{"formula": "gaseous InCl2(hfac)", "case": "name: dichloro(hexafluoroacetylacetonato)indium", "xc": "G0W0@ωB97X-D3(BJ)//ωB97X-D3(BJ)", "remark": "not checked against measurements", "binding energy of occupied level 32 (counted from the highest, with levels of like energy grouped) [eV]": 38.8}